{"formula": "VTi₃Se₈", "sg": "No. 164", "xc": "BEEF-vdW", "remark": "doubtful: it includes the strain energy of another functional's geometry", "E_f [eV atom⁻¹]": -0.97}
{"formula": "ZnSn₂Sb₂", "sg": "No. 156", "xc": "HSE06", "E_f [eV atom⁻¹]": 0.12}
{"formula": "PbCa₂I₆", "sg": "No. 162", "xc": "vdW-DF3-opt2", "E_f [eV atom⁻¹]": -1.64}
{"formula": "BaTiBi2", "sg": "Cmcm", "xc": "r2SCAN", "E_f [eV atom⁻¹]": -0.58}
{"formula": "Zn₅HgSe₄Te₂", "sg": "No. 157", "xc": "SevenNet-l3i5 (machine-learned potential)", "E_f [eV atom⁻¹]": -0.54}
{"formula": "GaPdIrFe", "sg": "No. 216", "xc": "TM", "E_f [eV atom⁻¹]": -0.30}
{"formula": "L12 Ni₃Ge", "sg": "No. 221", "xc": "HSE06", "E_f [eV atom⁻¹]": -0.25, "experiment": "formation enthalpy -117 kJ/mol"}
{"formula": "PtPd₄Se", "sg": "No. 12", "xc": "r2SCAN", "E_f [eV atom⁻¹]": -0.05}